First-principles data

rev-vdW-DF2 predicts that the surface reaction Zn(C2H5)2Cl_ads → Zn(C2H5)2_ads + Cl_ads on single-crystal Ru(0001) (remark: a reactant or product has no intact minimum; further bonds break past the saddle) has a d_TS(Zn-Cl), breaking bond of 2.65 Å, an absolute value of the transition-state imaginary frequency, frozen slab of 98 cm-1, a Bader charge on the adsorbate in the transition state (net) of -0.44 e and a change in forward activation energy on including zero-point energy of 0.00 eV.